First-principles data

GGA-PBEsol gives the W_Mo defect (14-fold site) in Mo5Cr4 (I4/mmm, #139) (10% W substitution) a DOS within ~0.4 eV of EF of 0.786 states/eV per atom.